Crystal  Space group  System  Method  Remark  Result
ordered Ga$_{0.75}$Al$_{0.25}$N  P$\bar{4}$3m, #215  (001) plane strained biaxially by +0.8%  MS-B86bl  -  strain energy E$_{s}$ 0.802 meV per atom; average in-plane stress (tensile positive) 1.759 GPa
Be2SSe  I-42d  at 10 GPa  PET-OMat-S (machine-learned potential)  -  mean atomic volume 14.4 A^3/atom
BaCuIn3  I-4m2  -  MACE-MPA-0 (machine-learned potential)  -  lowest zone-centre optic mode frequency (negative when imaginary) -38.35 cm⁻¹
AgP$_{3}$O$_{6}$  P2/m, #10  -  DFT (PBEsol)  -  ΔE$_{f}$ -1.03 eV per atom
LiICl2  P63/mmc  -  GAM  doubtful  mean electronic dielectric constant ε$_{∞}$ 3.601; orientationally averaged refractive index in the long-wavelength limit 1.897
ScPt2Al3  P6/mmm  on the lattice of YPt2Al3  r2SCAN meta-GGA  -  ρ × λ parallel to the c axis 14.13 10⁻¹⁶ Ω m²
SrPdCu$_{4}$  P$\bar{6}$m2, #187  -  vdW-DF-cx  -  calculated band gap 0.00 eV
RuPtRhAl$_{3}$  Amm2, #38  -  DFT (PBEsol)  -  lowest zone-centre optic mode frequency (negative when imaginary) 81.42 cm⁻¹
Ru$_{2}$NiAl$_{3}$  P4/mmm, #123  at the lattice parameters of Ru$_{2}$RhAl$_{3}$  PBEsol+DMFT  -  largest long-lived d-shell local moment in the paramagnetic state 0.092 μ_B; largest instantaneous d-shell magnetic moment 1.383 μ_B; quasiparticle mass enhancement factor m*/m$_{b}$ 1.177
Sc$_{3}$SeP$_{2}$  Immm, #71  -  DFT (PBEsol)  -  ΔE$_{f}$ -1.67 eV per atom
Hf$_{4}$AsGaN$_{2}$  P$\bar{6}$m2, #187  at the lattice parameters of Hf$_{4}$AuGaN$_{2}$  r2SCAN meta-GGA  -  electrical resistivity at 300 K 48.6 μΩ cm
BTaO4  F-43m  -  DFT (PBEsol)  -  average electron effective mass 0.66 m₀